Relaxed structures from a DFT study of an O vacancy near the interface of amorphous Y2O3 on amorphous SiO2

They can include metastable forms and reference structures, such as a clean host or a free molecule. Learned potentials proposed many of the starting structures, and made any amorphous part.

A reaction's end (H2O129Si35Y40), relaxed in r2SCAN:
206
Lattice="11 0 0 0 11 0 0 0 24.2653" pbc="T T T"
Si 1.239 5.896 0.159
Y 9.079 6.691 0.419
Y 7.314 9.634 0.447
O 10.412 2.286 0.532
O 10.788 5.255 0.499
Si 4.282 0.874 0.592
O 6.965 7.533 0.639
O 1.251 7.435 0.706
O 5.686 0.254 1.024
O 8.733 0.262 0.998
O 2.405 5.191 1.044
O 5.519 4.561 1.215
Y 5.131 6.674 1.159
O 9.159 8.581 1.444
O 3.294 1.552 1.72
O 7.946 3.066 1.673
O 3.822 8.373 1.695
O 0.812 0.06 1.876
Y 3.751 3.72 2.089
Y 10.083 3.959 2.269
O 8.644 5.832 2.34
Y 7.137 1.075 2.622
O 6.85 9.645 2.593
Y 2.094 7.054 2.812
Y 10.158 9.984 2.769
O 5.554 2.658 3.095
Y 7.647 7.73 3.143
Y 6.93 4.421 3.194
O 5.888 6.443 3.289
Y 1.875 1.051 3.46
O 0.471 2.818 3.551
Y 4.81 9.428 3.646
O 3.324 5.181 3.661
O 0.743 8.604 3.724
O 0.511 5.707 3.76
O 8.877 0.513 3.923
O 8.806 3.81 4.355
O 9.05 8.778 4.446
O 6.057 0.342 4.468
O 3.382 7.906 4.465
O 3.311 10.74 4.473
O 2.952 2.526 4.868
Y 10.432 7.178 4.941
Y 1.684 4.332 5.02
Y 9.957 2.028 5.096
Y 5.09 2.165 5.18
Y 4.587 6.193 5.204
O 6.32 8.397 5.221
O 0.648 0.338 5.28
O 6.002 4.29 5.366
Y 1.966 9.319 5.441
Y 7.613 10.26 5.396
O 9.087 6.29 6.377
O 0.476 3.001 6.535
Y 7.941 4.435 6.499
O 2.948 5.434 6.527
O 8.229 2.09 6.555
O 0.677 7.818 6.624
Y 2.118 1.408 6.741
O 4.305 1.488 7.179
O 4.183 8.154 7.355
O 6.617 10.425 7.446
Y 6.418 7.97 7.455
O 2.146 10.35 7.53
O 6.621 5.83 7.931
Y 2.348 6.997 7.984
Y 0.036 9.95 8.335
Y 7.654 1.146 8.401
Y 9.967 6.697 8.358
O 8.923 8.816 8.373
Y 4.348 10.247 8.406
O 9.083 4.499 8.531
Y 10.94 3.215 8.601
O 0.856 5.269 8.773
O 9.929 1.003 8.855
Y 4.303 2.865 8.855
O 2.075 2.194 8.95
O 0.57 8.075 9.202
O 6.53 2.883 9.348
O 5.859 8.7 9.514
Y 7.238 4.94 9.809
O 4.604 1.055 9.922
H 9.255 2.876 10.198
O 8.614 6.813 10.342
O 2.795 6.989 10.287
Y 7.821 9.034 10.309
O 3.244 9.702 10.343
O 0.701 10.586 10.363
O 7.733 0.217 10.481
H 9.87 3.102 10.638
O 3.663 4.135 10.631
Y 1.699 5.21 10.737
Y 2.545 0.776 10.848
Y 9.882 0.668 11.107
O 5.554 5.954 11.087
Y 1.314 8.586 11.127
Y 4.581 8.04 11.18
Y 6.153 1.543 11.547
O 10.973 6.436 11.517
O 9.747 9.406 11.618
Si 9.385 6.328 11.705
Si 4.702 4.74 11.762
O 8.69 4.84 11.879
O 0.782 1.543 12.213
O 5.693 3.572 12.189
O 8.244 2.201 12.253
Si 0.452 3.132 12.295
O 6.41 9.045 12.393
O 4.098 0.914 12.583
O 3.05 8.434 12.833
O 3.729 5.466 12.936
Si 8.707 3.558 12.962
O 1.703 4.027 12.978
O 8.92 7.294 12.952
Si 9.526 8.802 13.098
O 10.254 3.385 13.4
O 0.016 8.681 13.743
Si 6.878 9.717 13.788
O 8.523 9.826 13.847
O 6.219 0.252 13.861
Si 2.413 5.195 13.86
Si 4.561 0.484 14.047
O 1.359 6.441 13.998
O 7.86 4.054 14.22
Si 3.433 8.629 14.377
O 4.062 10.079 14.623
Si 0.839 7.754 14.814
O 4.446 7.48 14.944
O 4.109 1.561 15.166
O 6.826 6.302 15.194
O 6.561 8.911 15.159
O 2.111 8.58 15.315
O 2.696 4.791 15.388
Si 7.347 4.819 15.523
Si 5.897 7.527 15.673
O 0.067 4.279 15.978
O 6.097 3.984 16.1
O 10.93 7.503 16.114
Si 1.627 4.168 16.435
O 1.944 2.598 16.455
Si 3.325 1.784 16.565
O 8.568 4.855 16.602
O 9.356 2.334 16.833
Si 9.817 3.88 16.938
O 2.849 0.429 17.294
O 6.847 1.708 17.297
O 5.779 7.473 17.305
Si 5.888 3.038 17.377
O 4.333 2.663 17.471
Si 10.562 7.894 17.642
O 9.065 8.492 17.639
Si 8.371 1.58 17.879
O 1.728 4.947 17.861
O 4.157 9.35 17.962
O 8.929 0.087 18.093
O 6.776 9.732 18.086
Si 5.566 8.696 18.355
O 0.519 8.958 18.407
O 10.349 4.05 18.472
O 10.648 6.561 18.515
Si 8.325 9.651 18.483
Si 3.434 10.656 18.57
O 6.322 3.86 18.706
Si 0.431 5.192 18.831
O 4.492 0.653 19.276
O 8.356 2.308 19.331
O 2.376 10.172 19.688
Si 7.16 3.213 19.936
Si 1.091 9.222 19.909
O 5.591 8.451 19.96
O 8.461 9.297 20.071
O 0.891 5.232 20.364
Si 4.988 1.142 20.73
O 1.387 7.827 20.698
O 6.146 2.267 20.756
O 0.033 10.058 20.816
O 7.747 4.38 20.861
O 3.302 6.052 21.026
Si 1.723 6.319 21.231
O 8.39 6.914 21.31
Si 5.443 9.213 21.414
O 5.628 10.83 21.391
O 3.738 1.805 21.505
Si 8.283 8.518 21.457
O 5.89 6.112 21.618
Si 7.438 5.67 21.78
Si 4.399 5.808 22.193
O 4.146 8.824 22.175
O 6.884 8.878 22.221
Si 10.683 10.043 22.404
O 4.448 4.192 22.507
O 9.411 8.976 22.567
Si 3.664 2.791 22.795
O 1.344 6.103 22.781
O 10.207 0.483 23.006
O 8.03 1.887 23.312
O 7.789 5.28 23.303
O 0.99 9.77 23.257
O 2.239 2.774 23.453
O 4.053 6.621 23.52
O 4.758 2.18 23.915
Y 2.852 8.721 23.917
Si 9.267 1.352 24.148
Y 6.805 3.425 24.091
O 3.3 10.906 24.058
Y 1.22 0.959 24.249

A reaction's end (H2O129Si35Y40), relaxed in r2SCAN:
206
Lattice="11 0 0 0 11 0 0 0 24.2653" pbc="T T T"
Si 1.218 5.957 0.182
Y 9.043 6.702 0.379
Y 7.274 9.642 0.438
O 10.374 2.298 0.489
O 10.774 5.283 0.473
Si 4.242 0.874 0.584
O 6.929 7.545 0.641
O 1.211 7.485 0.756
O 5.631 0.238 1.049
O 8.694 0.274 0.973
O 2.403 5.247 1.034
Y 5.092 6.672 1.138
O 5.483 4.559 1.197
O 9.13 8.589 1.406
O 7.912 3.069 1.645
O 3.251 1.577 1.691
O 3.806 8.387 1.671
O 0.77 0.084 1.853
Y 3.717 3.738 2.087
Y 10.04 3.963 2.224
O 8.61 5.828 2.29
Y 7.114 1.089 2.608
O 6.852 9.659 2.599
Y 10.13 9.988 2.739
Y 2.078 7.085 2.82
O 5.524 2.671 3.078
Y 7.626 7.722 3.109
Y 6.899 4.428 3.172
O 5.863 6.449 3.266
Y 1.839 1.081 3.433
O 0.442 2.848 3.506
O 3.309 5.213 3.648
Y 4.785 9.453 3.604
O 0.718 8.637 3.715
O 0.493 5.747 3.763
O 8.854 0.518 3.909
O 8.768 3.821 4.318
O 9.026 8.77 4.416
O 3.297 10.774 4.423
O 6.034 0.359 4.453
O 3.368 7.948 4.459
O 2.929 2.551 4.837
Y 1.662 4.358 4.999
Y 10.419 7.208 4.951
Y 9.928 2.054 5.064
Y 5.059 2.182 5.158
Y 4.578 6.236 5.189
O 6.3 8.376 5.215
O 0.637 0.363 5.257
O 5.97 4.315 5.356
Y 1.941 9.377 5.409
Y 7.579 10.239 5.352
O 9.087 6.286 6.386
O 0.466 3.009 6.458
Y 7.897 4.458 6.498
O 2.914 5.484 6.501
O 8.236 2.174 6.569
O 0.653 7.902 6.615
Y 2.096 1.446 6.731
O 4.287 1.526 7.165
O 4.192 8.167 7.364
O 6.598 10.438 7.405
Y 6.452 7.977 7.471
O 2.141 10.378 7.512
Y 2.332 7.054 7.934
O 6.614 5.834 7.974
Y 0.019 9.961 8.298
Y 7.619 1.153 8.368
Y 9.931 6.698 8.375
O 8.87 8.776 8.361
Y 4.342 10.25 8.38
Y 10.814 3.193 8.516
O 9.026 4.485 8.558
O 9.873 0.97 8.733
O 0.797 5.271 8.727
O 2.052 2.246 8.94
Y 4.284 2.878 8.852
O 0.55 8.092 9.19
O 6.499 2.886 9.369
O 5.884 8.712 9.516
Y 7.234 4.922 9.848
O 4.596 1.05 9.891
O 2.797 6.972 10.231
Y 7.85 9.054 10.334
O 3.237 9.696 10.325
O 0.704 10.645 10.32
O 7.746 0.233 10.448
O 8.609 6.798 10.373
H 10.409 2.803 10.551
Y 1.691 5.237 10.627
O 3.582 4.048 10.708
Y 2.551 0.793 10.822
Y 9.906 0.817 11.022
O 5.468 5.899 11.135
Y 4.584 8.028 11.145
Y 1.297 8.622 11.105
Y 6.16 1.533 11.516
O 0.018 6.466 11.476
O 9.808 9.393 11.609
Si 9.437 6.332 11.706
H 0.551 3.938 11.771
Si 4.64 4.67 11.818
O 8.86 4.805 11.885
O 8.277 2.224 12.168
O 5.666 3.527 12.221
O 0.884 1.539 12.32
O 6.432 9.024 12.381
O 4.11 0.888 12.554
O 3.046 8.369 12.798
Si 0.65 3.006 12.892
Si 8.757 3.53 12.947
O 3.622 5.326 12.995
O 8.967 7.28 12.96
Si 9.573 8.797 13.087
O 10.22 3.232 13.602
O 0.058 8.635 13.745
O 6.226 0.229 13.842
O 1.837 3.653 13.773
Si 6.906 9.703 13.773
O 8.551 9.812 13.828
Si 4.566 0.456 14.02
O 1.306 6.304 14.017
O 7.843 4.07 14.14
Si 2.451 5.124 14.101
Si 3.451 8.578 14.335
O 4.037 10.05 14.578
Si 0.848 7.667 14.807
O 4.511 7.454 14.866
O 4.126 1.539 15.142
O 6.883 6.307 15.197
O 6.587 8.914 15.153
O 2.151 8.455 15.295
Si 7.389 4.809 15.478
O 2.787 5.064 15.685
Si 5.931 7.522 15.65
O 6.141 3.975 16.063
O 0.17 4.346 16.122
O 10.935 7.471 16.116
O 2.063 2.696 16.511
O 8.622 4.813 16.541
Si 3.389 1.797 16.559
Si 1.725 4.257 16.62
O 9.479 2.324 16.883
Si 9.873 3.891 16.985
O 6.956 1.707 17.24
O 2.858 0.451 17.268
Si 5.985 3.022 17.34
O 5.771 7.48 17.28
O 4.445 2.612 17.466
Si 10.555 7.883 17.633
O 9.047 8.459 17.617
Si 8.453 1.556 17.879
O 4.144 9.353 17.931
O 8.972 0.047 18.065
O 1.74 4.913 18.103
O 6.774 9.737 18.059
Si 5.556 8.705 18.326
O 0.498 8.973 18.38
O 10.647 6.579 18.544
Si 8.322 9.631 18.456
Si 3.427 10.661 18.542
O 10.284 4.084 18.555
O 6.432 3.849 18.661
Si 0.373 5.204 18.952
O 4.499 0.629 19.262
O 8.388 2.236 19.355
O 2.352 10.199 19.651
Si 7.205 3.183 19.922
O 5.573 8.467 19.933
Si 1.075 9.244 19.878
O 8.444 9.283 20.046
O 0.758 5.282 20.504
Si 4.99 1.14 20.708
O 6.136 2.276 20.716
O 1.401 7.856 20.664
O 0.012 10.067 20.792
O 7.779 4.349 20.859
O 3.257 6.016 21.015
Si 1.698 6.365 21.256
O 8.372 6.901 21.279
Si 8.261 8.504 21.431
Si 5.427 9.222 21.391
O 5.639 10.838 21.385
O 3.735 1.801 21.477
O 5.87 6.071 21.529
Si 7.421 5.653 21.741
O 4.117 8.85 22.142
Si 4.392 5.79 22.152
O 6.861 8.858 22.199
Si 10.655 10.042 22.378
O 4.447 4.18 22.498
O 9.394 8.962 22.536
Si 3.653 2.78 22.771
O 1.368 6.255 22.825
O 10.168 0.479 22.981
O 0.962 9.775 23.234
O 7.989 1.893 23.282
O 7.738 5.295 23.28
O 2.224 2.774 23.42
O 4.087 6.631 23.47
O 4.742 2.158 23.891
Y 2.822 8.721 23.888
Si 9.228 1.356 24.116
Y 6.765 3.432 24.065
O 3.262 10.903 24.051
Y 1.187 0.968 24.222

A reaction's end (H2O129Si35Y40), relaxed in r2SCAN:
206
Lattice="11 0 0 0 11 0 0 0 24.2653" pbc="T T T"
Si 1.213 5.964 0.173
Y 9.037 6.708 0.369
Y 7.269 9.647 0.43
O 10.368 2.304 0.478
O 10.769 5.289 0.462
Si 4.237 0.88 0.574
O 6.924 7.551 0.631
O 1.206 7.491 0.748
O 5.624 0.243 1.042
O 8.688 0.28 0.963
O 2.397 5.253 1.024
Y 5.087 6.677 1.129
O 5.477 4.565 1.187
O 9.125 8.595 1.396
O 7.906 3.075 1.634
O 3.245 1.584 1.68
O 3.802 8.394 1.66
O 0.764 0.091 1.842
Y 3.712 3.745 2.079
Y 10.034 3.968 2.213
O 8.604 5.833 2.279
Y 7.109 1.095 2.599
O 6.849 9.665 2.591
Y 10.125 9.993 2.729
Y 2.073 7.093 2.811
O 5.519 2.676 3.068
Y 7.622 7.727 3.099
Y 6.893 4.434 3.163
O 5.859 6.455 3.256
Y 1.834 1.087 3.422
O 0.437 2.855 3.495
O 3.304 5.221 3.638
Y 4.781 9.46 3.594
O 0.714 8.645 3.705
O 0.488 5.756 3.754
O 8.85 0.524 3.9
O 8.763 3.826 4.307
O 6.03 0.366 4.444
O 3.364 7.956 4.449
O 9.022 8.776 4.406
O 3.293 10.782 4.412
O 2.925 2.558 4.826
Y 10.416 7.216 4.944
Y 1.658 4.365 4.989
Y 9.924 2.061 5.053
Y 5.054 2.188 5.148
O 0.633 0.37 5.247
Y 4.574 6.244 5.179
O 6.296 8.381 5.205
O 5.965 4.321 5.346
Y 7.574 10.244 5.342
Y 1.938 9.385 5.399
O 0.462 3.016 6.447
O 9.084 6.291 6.378
Y 7.892 4.465 6.489
O 2.908 5.493 6.491
O 8.235 2.182 6.562
O 0.649 7.914 6.607
Y 2.092 1.454 6.721
O 4.282 1.534 7.154
O 4.187 8.173 7.354
O 6.594 10.444 7.394
Y 6.448 7.983 7.463
O 2.137 10.385 7.502
Y 2.326 7.06 7.925
O 6.61 5.84 7.965
Y 0.015 9.966 8.288
Y 7.615 1.159 8.358
Y 9.925 6.703 8.368
O 8.863 8.781 8.352
Y 4.337 10.255 8.37
Y 10.808 3.198 8.504
O 9.02 4.491 8.55
O 9.869 0.976 8.724
O 0.791 5.277 8.714
Y 4.28 2.884 8.843
O 2.047 2.253 8.929
O 0.544 8.097 9.181
O 6.494 2.89 9.359
O 5.879 8.718 9.506
Y 7.229 4.927 9.841
O 4.591 1.056 9.881
O 2.791 6.975 10.222
Y 7.845 9.06 10.326
O 3.232 9.7 10.315
O 0.7 10.65 10.311
O 7.742 0.239 10.439
O 8.602 6.803 10.366
H 10.409 2.81 10.541
Y 1.684 5.239 10.615
O 3.575 4.052 10.699
Y 2.546 0.799 10.812
Y 9.903 0.824 11.011
O 5.462 5.904 11.126
Y 4.578 8.033 11.134
Y 1.292 8.627 11.096
Y 6.155 1.538 11.505
O 0.013 6.472 11.466
O 9.803 9.398 11.6
Si 9.432 6.338 11.698
H 0.539 3.955 11.773
Si 4.634 4.675 11.808
O 8.856 4.81 11.879
O 8.273 2.231 12.156
O 5.662 3.533 12.21
O 0.88 1.549 12.308
O 6.428 9.029 12.371
O 4.105 0.893 12.544
O 3.041 8.374 12.789
Si 0.644 3.013 12.886
Si 8.752 3.534 12.938
O 3.616 5.33 12.987
O 8.964 7.286 12.953
Si 9.569 8.803 13.078
O 10.213 3.232 13.596
O 0.054 8.642 13.736
O 6.221 0.235 13.832
O 1.832 3.657 13.768
Si 6.902 9.709 13.763
O 8.546 9.818 13.819
Si 4.561 0.462 14.01
O 1.301 6.309 14.008
O 7.837 4.073 14.132
Si 2.445 5.129 14.092
Si 3.447 8.583 14.325
O 4.032 10.056 14.568
Si 0.843 7.673 14.798
O 4.506 7.459 14.856
O 4.121 1.545 15.132
O 6.582 8.92 15.143
O 6.879 6.312 15.187
O 2.147 8.459 15.286
Si 7.383 4.814 15.469
Si 5.927 7.527 15.64
O 2.782 5.072 15.676
O 6.135 3.982 16.054
O 0.165 4.352 16.114
O 10.93 7.476 16.107
Si 3.385 1.803 16.55
O 2.059 2.703 16.502
O 8.617 4.819 16.531
Si 1.72 4.263 16.612
O 9.476 2.33 16.874
Si 9.868 3.896 16.977
O 6.952 1.713 17.23
O 2.853 0.457 17.258
Si 5.98 3.028 17.331
O 5.766 7.485 17.27
O 4.441 2.616 17.457
Si 10.55 7.889 17.623
O 9.042 8.464 17.607
Si 8.449 1.561 17.869
O 4.138 9.358 17.921
O 6.768 9.742 18.049
O 8.967 0.052 18.055
O 1.735 4.918 18.096
Si 5.551 8.71 18.316
O 0.492 8.979 18.37
Si 8.316 9.636 18.445
O 10.278 4.09 18.547
O 10.643 6.585 18.534
Si 3.422 10.666 18.532
O 6.428 3.854 18.651
Si 0.367 5.21 18.944
O 4.495 0.633 19.253
O 8.383 2.241 19.345
O 2.347 10.205 19.64
Si 7.201 3.188 19.913
O 5.568 8.473 19.923
Si 1.069 9.25 19.868
O 8.439 9.288 20.036
O 0.752 5.288 20.496
Si 4.986 1.145 20.698
O 6.131 2.281 20.706
O 1.397 7.862 20.654
O 7.775 4.354 20.849
O 0.006 10.072 20.782
O 3.251 6.02 21.006
Si 1.693 6.371 21.246
O 8.367 6.906 21.268
Si 8.256 8.509 21.421
Si 5.421 9.227 21.381
O 5.634 10.843 21.376
O 3.73 1.806 21.466
O 5.865 6.075 21.518
Si 7.415 5.658 21.731
Si 4.387 5.795 22.142
O 4.111 8.856 22.132
O 6.856 8.863 22.189
Si 10.649 10.047 22.369
O 4.443 4.184 22.489
O 9.389 8.967 22.526
Si 3.649 2.784 22.761
O 1.363 6.263 22.816
O 10.162 0.484 22.971
O 0.956 9.78 23.224
O 7.983 1.898 23.271
O 7.732 5.301 23.27
O 2.219 2.779 23.409
O 4.083 6.637 23.46
O 4.738 2.162 23.88
Y 2.817 8.727 23.878
O 3.257 10.908 24.041
Si 9.222 1.362 24.105
Y 6.759 3.438 24.056
Y 1.182 0.974 24.212

A reaction's end (H2O129Si35Y40), relaxed in HSE06:
206
Lattice="11 0 0 0 11 0 0 0 24.2653" pbc="T T T"
Y 1.201 0.954 0.001
Si 1.232 5.893 0.16
Y 9.046 6.689 0.421
O 10.393 2.283 0.533
O 10.769 5.289 0.52
Y 7.293 9.639 0.488
Si 4.261 0.886 0.623
O 1.288 7.431 0.698
O 6.95 7.546 0.658
O 8.704 0.267 1.007
O 2.379 5.161 1.039
O 5.657 0.257 1.074
O 5.512 4.563 1.215
Y 5.127 6.669 1.155
O 9.143 8.577 1.449
O 3.271 1.587 1.731
O 7.93 3.058 1.682
O 3.833 8.364 1.694
O 0.776 0.088 1.902
Y 3.747 3.738 2.089
Y 10.053 3.955 2.263
O 8.616 5.82 2.324
Y 7.128 1.086 2.646
O 6.855 9.648 2.627
Y 2.08 7.072 2.818
Y 10.142 9.985 2.775
O 5.545 2.672 3.102
Y 7.642 7.717 3.136
Y 6.92 4.419 3.198
O 5.885 6.439 3.278
Y 1.854 1.083 3.466
O 0.452 2.852 3.555
O 3.311 5.197 3.647
Y 4.793 9.434 3.625
O 0.739 8.634 3.724
O 0.521 5.758 3.799
O 8.869 0.513 3.948
O 8.789 3.803 4.338
O 9.037 8.761 4.437
O 3.301 10.749 4.413
O 6.047 0.367 4.478
O 3.377 7.928 4.459
O 2.938 2.543 4.876
Y 1.673 4.351 5.017
Y 10.455 7.221 4.975
Y 9.953 2.048 5.101
Y 5.068 2.185 5.175
Y 4.572 6.2 5.168
O 6.299 8.385 5.223
O 0.663 0.373 5.285
O 6.003 4.304 5.368
Y 1.97 9.365 5.427
Y 7.583 10.23 5.364
O 9.161 6.266 6.391
O 0.477 3.022 6.534
Y 7.951 4.462 6.503
O 2.932 5.482 6.493
O 8.296 2.174 6.607
O 0.692 7.906 6.63
Y 2.11 1.44 6.754
O 4.297 1.515 7.173
O 4.172 8.184 7.38
O 6.652 10.434 7.421
Y 6.372 7.986 7.46
O 2.16 10.383 7.522
O 6.652 5.866 7.929
Y 2.338 7.018 7.966
Y 0.055 9.94 8.335
Y 7.68 1.153 8.385
Y 9.963 6.704 8.383
O 8.966 8.83 8.399
Y 4.335 10.266 8.413
Y 10.926 3.236 8.591
O 9.082 4.522 8.552
O 0.852 5.282 8.752
O 9.947 1.003 8.857
Y 4.308 2.855 8.866
O 2.076 2.208 8.951
O 0.589 8.074 9.199
O 6.533 2.888 9.323
O 5.867 8.731 9.508
Y 7.237 4.949 9.799
O 4.596 1.056 9.922
H 9.204 2.857 10.159
O 8.601 6.824 10.345
O 2.803 6.997 10.268
Y 7.832 9.052 10.296
O 3.248 9.709 10.339
O 0.71 10.573 10.369
O 7.741 0.233 10.459
H 9.797 3.1 10.602
O 3.656 4.16 10.601
Y 1.696 5.224 10.706
Y 2.541 0.778 10.843
Y 9.894 0.664 11.089
O 5.548 5.962 11.075
Y 1.342 8.583 11.109
Y 4.591 8.044 11.156
Y 6.161 1.547 11.532
O 10.969 6.438 11.49
O 9.725 9.425 11.626
Si 4.694 4.747 11.738
Si 9.385 6.332 11.695
O 8.693 4.843 11.861
O 5.683 3.571 12.138
O 0.779 1.566 12.168
O 8.239 2.208 12.239
Si 0.437 3.152 12.249
O 6.424 9.035 12.383
O 4.11 0.914 12.57
O 3.072 8.401 12.813
Si 8.706 3.563 12.943
O 1.683 4.054 12.926
O 3.729 5.448 12.927
O 8.935 7.289 12.948
Si 9.525 8.801 13.098
O 10.252 3.383 13.37
O 0.017 8.681 13.734
O 6.224 0.236 13.848
Si 2.404 5.189 13.837
Si 6.878 9.699 13.784
O 8.52 9.804 13.866
Si 4.57 0.468 14.027
O 1.366 6.442 13.998
O 7.86 4.065 14.197
Si 3.446 8.607 14.355
O 4.076 10.056 14.581
Si 0.845 7.761 14.802
O 4.444 7.462 14.95
O 4.109 1.525 15.158
O 6.825 6.287 15.221
O 6.551 8.89 15.15
O 2.12 8.588 15.285
O 2.682 4.754 15.355
Si 7.356 4.802 15.516
Si 5.892 7.514 15.681
O 0.074 4.236 15.971
O 6.118 3.95 16.087
O 10.949 7.522 16.11
Si 1.633 4.138 16.421
O 1.963 2.573 16.457
Si 3.339 1.756 16.559
O 8.582 4.821 16.586
O 9.372 2.307 16.848
Si 9.828 3.853 16.935
O 2.858 0.407 17.294
O 6.866 1.69 17.305
O 5.77 7.468 17.312
Si 5.906 3.015 17.368
O 4.355 2.632 17.453
Si 10.579 7.892 17.638
O 9.083 8.487 17.64
O 1.737 4.926 17.84
Si 8.384 1.565 17.895
O 4.168 9.342 17.989
O 8.933 0.074 18.122
O 6.791 9.704 18.103
Si 5.573 8.681 18.373
O 0.523 8.948 18.425
O 10.361 4.042 18.464
O 10.669 6.549 18.489
Si 8.338 9.632 18.494
Si 3.434 10.646 18.579
O 6.331 3.848 18.69
Si 0.446 5.181 18.812
O 4.479 0.653 19.281
O 8.363 2.308 19.337
O 2.378 10.159 19.693
Si 7.161 3.211 19.927
Si 1.093 9.216 19.922
O 5.599 8.439 19.979
O 8.484 9.265 20.074
O 0.901 5.229 20.345
Si 4.997 1.136 20.724
O 6.144 2.266 20.74
O 1.38 7.823 20.717
O 0.048 10.063 20.832
O 7.734 4.379 20.856
O 3.291 6.054 21.038
Si 1.71 6.309 21.236
O 8.376 6.899 21.331
Si 5.471 9.215 21.425
O 5.656 10.827 21.366
O 3.754 1.781 21.516
Si 8.3 8.504 21.466
O 5.874 6.087 21.635
Si 7.422 5.656 21.787
Si 4.38 5.791 22.205
O 4.194 8.845 22.224
O 6.912 8.89 22.23
Si 10.691 10.035 22.416
O 4.411 4.178 22.513
O 9.443 8.946 22.561
Si 3.653 2.766 22.799
O 1.318 6.073 22.779
O 10.191 0.462 23.028
O 8.021 1.893 23.32
O 7.77 5.265 23.309
O 0.997 9.779 23.273
O 2.223 2.728 23.435
O 4.04 6.61 23.527
O 4.747 2.175 23.93
Y 2.864 8.729 23.925
Y 6.799 3.417 24.111
O 3.281 10.906 24.109
Si 9.251 1.347 24.155
